Computed values

1. In2WO6 in P-31m: LDA polycrystalline shear modulus in the Voigt-Reuss-Hill approximation 100.7 GPa, modulus of elasticity (Hill average) 261.8 GPa, elastic stiffness c11 351.8 GPa, elastic stiffness c12 163.0 GPa, elastic stiffness c13 162.3 GPa, elastic stiffness c33 288.9 GPa
2. PtAl4 in I4/mmm: EAM (force field) polycrystalline shear modulus in the Voigt-Reuss-Hill approximation 39.72 GPa, modulus of elasticity (Hill average) 105.7 GPa, elastic stiffness c11 179.4 GPa, elastic stiffness c12 75.95 GPa, elastic stiffness c13 80.04 GPa, elastic stiffness c33 119.6 GPa
3. HfNbCSn in P6_3mc: MACE-MPA-0 (machine-learned potential) polycrystalline shear modulus in the Voigt-Reuss-Hill approximation 93.24 GPa, modulus of elasticity (Hill average) 238.0 GPa, elastic stiffness c11 298.1 GPa, elastic stiffness c12 129.1 GPa, elastic stiffness c13 109.2 GPa, elastic stiffness c33 304.4 GPa
4. TaNb6In in Pm-3: SevenNet-0 (machine-learned potential) polycrystalline shear modulus in the Voigt-Reuss-Hill approximation 50.47 GPa, modulus of elasticity (Hill average) 136.9 GPa, elastic stiffness c11 242.3 GPa, elastic stiffness c12 117.7 GPa, elastic stiffness c44 43.81 GPa, VRH Poisson's ratio 0.357
5. Hg3Zn2Se2Te3 in R3m: PET-OMat-S (machine-learned potential) polycrystalline shear modulus in the Voigt-Reuss-Hill approximation 15.83 GPa, modulus of elasticity (Hill average) 41.83 GPa, elastic stiffness c11 61.60 GPa, elastic stiffness c12 26.71 GPa, elastic stiffness c13 25.12 GPa, elastic stiffness c33 75.18 GPa
6. CaHgNi4 in F-43m: PET-OMat-S (machine-learned potential) polycrystalline shear modulus in the Voigt-Reuss-Hill approximation 50.17 GPa, modulus of elasticity (Hill average) 131.3 GPa, elastic stiffness c11 168.5 GPa, elastic stiffness c12 87.00 GPa, elastic stiffness c44 57.65 GPa, VRH Poisson's ratio 0.308
7. RbNaCu2Se2 in P-3m1: PET-OMat-S (machine-learned potential) polycrystalline shear modulus in the Voigt-Reuss-Hill approximation 20.45 GPa, modulus of elasticity (Hill average) 51.75 GPa, elastic stiffness c11 100.5 GPa, elastic stiffness c12 35.49 GPa, elastic stiffness c13 16.73 GPa, elastic stiffness c33 37.89 GPa
8. CuNi4Al5 in P4/mmm: PET-OMat-S (machine-learned potential) polycrystalline shear modulus in the Voigt-Reuss-Hill approximation 66.49 GPa, modulus of elasticity (Hill average) 173.5 GPa, elastic stiffness c11 189.5 GPa, elastic stiffness c12 130.0 GPa, elastic stiffness c13 127.1 GPa, elastic stiffness c33 187.6 GPa
9. W3Pt6Co2Cu in Cmmm: SevenNet-l3i5 (machine-learned potential) polycrystalline shear modulus in the Voigt-Reuss-Hill approximation 97.67 GPa, modulus of elasticity (Hill average) 258.9 GPa, ω_max(Γ) of the simulation cell 205.1 cm⁻¹, energy relative to the composition-weighted average of WPt2Cu and WPt2Co in their P4/mmm forms 4.435 meV per atom, VRH Poisson's ratio 0.326, aggregate compressional wave velocity V_P 4.542 km/s
10. RbNaLi2Se2 in P4mm: PET-OMat-S (machine-learned potential) polycrystalline shear modulus in the Voigt-Reuss-Hill approximation 10.60 GPa, modulus of elasticity (Hill average) 26.92 GPa, elastic stiffness c11 47.85 GPa, elastic stiffness c12 3.00 GPa, elastic stiffness c13 11.93 GPa, elastic stiffness c33 27.83 GPa
11. alpha-magnesium dihydride in P4_2/mnm: PET-OMAD-S (machine-learned potential) polycrystalline shear modulus in the Voigt-Reuss-Hill approximation 28.68 GPa, modulus of elasticity (Hill average) 72.98 GPa, elastic stiffness c11 68.14 GPa, elastic stiffness c12 47.52 GPa, elastic stiffness c13 33.28 GPa, elastic stiffness c33 124.4 GPa
12. YIn2ScO6 in P1: GGA-PBEsol polycrystalline shear modulus in the Voigt-Reuss-Hill approximation 58.42 GPa, modulus of elasticity (Hill average) 155.9 GPa, VRH Poisson's ratio 0.334, aggregate compressional wave velocity V_P 6.364 km/s, polycrystalline transverse sound velocity 3.176 km/s
13. BaSb2As2O11 in R-3m: MACE-MPA-0 (machine-learned potential) polycrystalline shear modulus in the Voigt-Reuss-Hill approximation 41.43 GPa, modulus of elasticity (Hill average) 105.4 GPa, elastic stiffness c11 166.4 GPa, elastic stiffness c12 69.51 GPa, elastic stiffness c13 39.86 GPa, elastic stiffness c33 98.17 GPa
14. BaSrCa2O4 in P4/mmm: GGA-PBEsol polycrystalline shear modulus in the Voigt-Reuss-Hill approximation 56.18 GPa, modulus of elasticity (Hill average) 140.8 GPa, ω_max(Γ) of the simulation cell 374.6 cm⁻¹, VRH Poisson's ratio 0.253, aggregate compressional wave velocity V_P 6.053 km/s, polycrystalline transverse sound velocity 3.479 km/s
15. HfCuAg in I4mm: PET-OMat-S (machine-learned potential) polycrystalline shear modulus in the Voigt-Reuss-Hill approximation 28.41 GPa, modulus of elasticity (Hill average) 79.25 GPa, elastic stiffness c11 132.5 GPa, elastic stiffness c12 128.0 GPa, elastic stiffness c13 107.1 GPa, elastic stiffness c33 185.4 GPa
16. V2Cr2Mo in Amm2: MACE-MPA-0 (machine-learned potential) polycrystalline shear modulus in the Voigt-Reuss-Hill approximation 87.67 GPa, modulus of elasticity (Hill average) 236.6 GPa, ω_max(Γ) of the simulation cell 311.9 cm⁻¹, energy relative to the composition-weighted average of V2Cr3 and V2Mo3 in their I4/mmm forms 33.27 meV per atom, VRH Poisson's ratio 0.349, aggregate compressional wave velocity V_P 7.066 km/s
17. Hg2Zn3S2Te3 in R3m: PET-OMat-S (machine-learned potential) polycrystalline shear modulus in the Voigt-Reuss-Hill approximation 17.16 GPa, modulus of elasticity (Hill average) 45.51 GPa, elastic stiffness c11 67.21 GPa, elastic stiffness c12 29.71 GPa, elastic stiffness c13 28.30 GPa, elastic stiffness c33 87.29 GPa
18. tungsten triselenide in Pbcm: GGA-PBEsol polycrystalline shear modulus in the Voigt-Reuss-Hill approximation 4.47 GPa, modulus of elasticity (Hill average) 11.29 GPa, ω_max(Γ) of the simulation cell 338.6 cm⁻¹, VRH Poisson's ratio 0.264, aggregate compressional wave velocity V_P 1.732 km/s, polycrystalline transverse sound velocity 0.982 km/s
19. Cs2LiInI4 in P2/m: PET-OMat-S+D3(BJ) (machine-learned potential) polycrystalline shear modulus in the Voigt-Reuss-Hill approximation 5.54 GPa, modulus of elasticity (Hill average) 14.66 GPa, VRH Poisson's ratio 0.323, aggregate compressional wave velocity V_P 2.239 km/s, polycrystalline transverse sound velocity 1.145 km/s, Debye temperature derived from elastic moduli 108.2 K
20. HgZn3SSe3 in Cm: PET-OMat-S (machine-learned potential) polycrystalline shear modulus in the Voigt-Reuss-Hill approximation 24.10 GPa, modulus of elasticity (Hill average) 62.94 GPa, VRH Poisson's ratio 0.306, aggregate compressional wave velocity V_P 3.894 km/s, polycrystalline transverse sound velocity 2.060 km/s, Debye temperature derived from elastic moduli 236.6 K
21. HfIrCuAl in F-43m: MACE-MPA-0 (machine-learned potential) polycrystalline shear modulus in the Voigt-Reuss-Hill approximation 19.96 GPa, modulus of elasticity (Hill average) 57.72 GPa, elastic stiffness c11 179.2 GPa, elastic stiffness c12 176.0 GPa, elastic stiffness c44 58.89 GPa, VRH Poisson's ratio 0.446
22. ScInW2O8 in P-3m1: PET-MAD-S 1.6 (machine-learned potential) polycrystalline shear modulus in the Voigt-Reuss-Hill approximation 18.68 GPa, modulus of elasticity (Hill average) 47.82 GPa, elastic stiffness c11 87.74 GPa, elastic stiffness c12 40.93 GPa, elastic stiffness c13 18.22 GPa, elastic stiffness c33 37.22 GPa
23. Sr3STe2 in I4/mmm: PET-MAD-S 1.6 (machine-learned potential) polycrystalline shear modulus in the Voigt-Reuss-Hill approximation 24.94 GPa, modulus of elasticity (Hill average) 61.53 GPa, elastic stiffness c11 69.89 GPa, elastic stiffness c12 31.08 GPa, elastic stiffness c13 13.21 GPa, elastic stiffness c33 91.84 GPa
24. NbRuN2 in Pmc2_1: SevenNet-0 (machine-learned potential) polycrystalline shear modulus in the Voigt-Reuss-Hill approximation 54.50 GPa, modulus of elasticity (Hill average) 135.7 GPa, VRH Poisson's ratio 0.245, aggregate compressional wave velocity V_P 4.652 km/s, polycrystalline transverse sound velocity 2.703 km/s, Debye temperature derived from elastic moduli 386.3 K
25. Mg3ZnS2Te2 in Pmm2: PET-MAD-S 1.6 (machine-learned potential) polycrystalline shear modulus in the Voigt-Reuss-Hill approximation 19.77 GPa, modulus of elasticity (Hill average) 52.03 GPa, VRH Poisson's ratio 0.316, aggregate compressional wave velocity V_P 4.545 km/s, polycrystalline transverse sound velocity 2.357 km/s, Debye temperature derived from elastic moduli 262.8 K
26. Al3N2P in I-4m2: N12 polycrystalline shear modulus in the Voigt-Reuss-Hill approximation 72.53 GPa, modulus of elasticity (Hill average) 188.2 GPa, elastic stiffness c11 286.7 GPa, elastic stiffness c12 70.16 GPa, elastic stiffness c13 133.3 GPa
27. blue gold (AuIn2): PET-OMAD-S (machine-learned potential) polycrystalline shear modulus in the Voigt-Reuss-Hill approximation 15.24 GPa, modulus of elasticity (Hill average) 42.53 GPa, elastic stiffness c11 85.28 GPa, elastic stiffness c12 58.81 GPa, elastic stiffness c44 16.74 GPa, VRH Poisson's ratio 0.395
28. WFe2Ni in I4/mmm: PET-OMat-S (machine-learned potential) polycrystalline shear modulus in the Voigt-Reuss-Hill approximation 86.84 GPa, modulus of elasticity (Hill average) 224.4 GPa, elastic stiffness c11 253.4 GPa, elastic stiffness c12 171.8 GPa, elastic stiffness c13 139.9 GPa, elastic stiffness c33 222.6 GPa
29. AgAl2S3I in Cm: MACE-MPA-0+D3(BJ) (machine-learned potential) polycrystalline shear modulus in the Voigt-Reuss-Hill approximation 17.50 GPa, modulus of elasticity (Hill average) 46.41 GPa, VRH Poisson's ratio 0.326, aggregate compressional wave velocity V_P 4.231 km/s, polycrystalline transverse sound velocity 2.148 km/s, Debye temperature derived from elastic moduli 248.2 K
30. Rb2BaThSe4 in P2/m: PET-OMat-S (machine-learned potential) polycrystalline shear modulus in the Voigt-Reuss-Hill approximation 15.72 GPa, modulus of elasticity (Hill average) 39.58 GPa, VRH Poisson's ratio 0.259, aggregate compressional wave velocity V_P 3.152 km/s, polycrystalline transverse sound velocity 1.798 km/s, Debye temperature derived from elastic moduli 179.3 K
31. Ge5Se6 in C2/m: MACE-MPA-0 (machine-learned potential) polycrystalline shear modulus in the Voigt-Reuss-Hill approximation 22.43 GPa, modulus of elasticity (Hill average) 53.11 GPa, ω_max(Γ) of the simulation cell 200.0 cm⁻¹, VRH Poisson's ratio 0.184, aggregate compressional wave velocity V_P 3.313 km/s, polycrystalline transverse sound velocity 2.062 km/s
32. SnSi9 in I-4: PET-OMAD-S (machine-learned potential) polycrystalline shear modulus in the Voigt-Reuss-Hill approximation 44.11 GPa, modulus of elasticity (Hill average) 112.0 GPa, elastic stiffness c11 131.2 GPa, elastic stiffness c12 51.28 GPa, elastic stiffness c13 59.88 GPa, elastic stiffness c33 123.9 GPa